Computed values

a parallel bilayer of WS2 midway between AbA BcB and AbA CaC stacking, at +1% biaxial strain, sites lettered from the bottom, anions in capitals; rev-vdW-DF2 (remark: not checked against measurements; sensitive to the choice of valence shells); ΔE relative to AbA BcB stacking: 15.94 meV per unit cell; distance from the top atomic plane of the lower layer to the bottom atomic plane of the upper layer: 3.152 Å